Calculated properties

compound, space group, case, method, remark, result
Cd2SSe, #115, -1% uniaxial strain along [100], DFT (PBE), -, "energy relative to the unstrained cell 0.483 meV/atom; uniaxial stress, positive in tension -0.465 GPa"
Bi3SbSeTe5, #6, -2.4% uniaxial strain along [100], PBE+D3(BJ), -, "energy relative to the unstrained cell 2.841 meV/atom; uniaxial stress, positive in tension -1.158 GPa"
TiSn3S6Se2, #8, "+2.4% biaxial strain in the (001) plane, other dimensions held", PET-MAD-S 1.6+D3(BJ) (machine-learned potential), -, "energy relative to the unstrained cell 9.177 meV/atom; mean in-plane stress, positive in tension 2.523 GPa"
Pb2SnTiO6, #38, +1% biaxial strain in the (001) plane, DFT (PBEsol), -, "energy relative to the unstrained cell 1.619 meV/atom; mean in-plane stress, positive in tension 2.158 GPa"
SbIn2Bi3, #187, "+3% biaxial strain in the (10-10) plane, other dimensions held", DFT (PBE), doubtful, energy relative to the unstrained cell 14.46 meV/atom
KNbH3, #221, +2% biaxial strain in the (111) plane, DFT (PBE), -, "energy relative to the unstrained cell 3.849 meV/atom; mean in-plane stress, positive in tension 2.565 GPa"
CdZn2O3, #186, +0.8% uniaxial strain along [0001], r2SCAN meta-GGA, -, "energy relative to the unstrained cell 0.369 meV/atom; uniaxial stress, positive in tension 1.122 GPa"
In3GaTe2Se2, P3m1, +0.8% biaxial strain in the (0001) plane, DFT-LDA, -, "energy relative to the unstrained cell 0.908 meV/atom; mean in-plane stress, positive in tension 0.597 GPa"
HfN, #194, +3% biaxial strain in the (0001) plane, DFT (PBEsol), -, "energy relative to the unstrained cell 38.93 meV/atom; mean in-plane stress, positive in tension 17.72 GPa"
GaAl5N6, #157, -2% biaxial strain in the (11-20) plane, SevenNet-l3i5 (machine-learned potential), -, "energy relative to the unstrained cell 10.40 meV/atom; mean in-plane stress, positive in tension -7.832 GPa"
Fe2PtPdNi2, #10, +1.5% shear strain between [001] and [010], EAM (force field), -, energy relative to the unstrained cell 0.371 meV/atom; shear stress 0.640 GPa
zinkosite (ZnSO4), -, -3% biaxial strain in the (100) plane, PET-MAD-S 1.6 (machine-learned potential), -, "energy relative to the unstrained cell 7.329 meV/atom; mean in-plane stress, positive in tension -3.575 GPa"
Co2NiSi6, #71, +0.5% uniaxial strain along [001], MACE-MPA-0 (machine-learned potential), -, "energy relative to the unstrained cell 0.208 meV/atom; uniaxial stress, positive in tension 0.996 GPa"
RuCoNiSi6, P3m1, +5.4% shear strain between [1-100] and [11-20], PET-OMat-S (machine-learned potential), -, energy relative to the unstrained cell 4.771 meV/atom; shear stress 2.060 GPa
LiInO2, R-3m, "+1.5% uniaxial strain along [0001], other dimensions held", PET-OMAD-S (machine-learned potential), -, "energy relative to the unstrained cell 1.011 meV/atom; uniaxial stress, positive in tension 1.985 GPa"
rock-salt TiN, Fm-3m, +2% biaxial strain in the (001) plane, MEAM (force field), -, "energy relative to the unstrained cell 15.61 meV/atom; mean in-plane stress, positive in tension 12.52 GPa"
RbAlSiO4, #173, -1.5% uniaxial strain along [11-20], DFT (PBE), -, "energy relative to the unstrained cell 1.158 meV/atom; uniaxial stress, positive in tension -1.362 GPa"
La3Ag3Si2Ge, #174, +1% biaxial strain in the (0001) plane, PET-OMAD-S (machine-learned potential), -, "energy relative to the unstrained cell 1.228 meV/atom; mean in-plane stress, positive in tension 0.886 GPa"
β-InGaO3, -, +1.6% biaxial strain in the (001) plane, DFT (PBEsol), -, "energy relative to the unstrained cell 5.012 meV/atom; mean in-plane stress, positive in tension 4.271 GPa"
LiBO2, #14, -1.5% biaxial strain in the (001) plane, DFT (PBEsol), -, "energy relative to the unstrained cell 1.923 meV/atom; mean in-plane stress, positive in tension -2.191 GPa"
MgCd2SSe2, #44, -1.2% biaxial strain in the (001) plane, PET-OMAD-S (machine-learned potential), -, "energy relative to the unstrained cell 0.953 meV/atom; mean in-plane stress, positive in tension -0.493 GPa"
InAlP2, P3m1, "+2% biaxial strain in the (11-20) plane, other dimensions held", GFN1-xTB (tight binding), -, "energy relative to the unstrained cell 9.226 meV/atom; mean in-plane stress, positive in tension 2.979 GPa"
monoclinic CoSb2, -, +2% biaxial strain in the (001) plane, PET-OMat-S (machine-learned potential), -, "energy relative to the unstrained cell 9.653 meV/atom; mean in-plane stress, positive in tension 3.652 GPa"
Ta3S5Te, -, "isolated sheet, +1% biaxial strain in its plane", DFT (PBE), -, "energy relative to the unstrained cell 2.153 meV/atom; mean in-plane stress, positive in tension 1.055 N/m"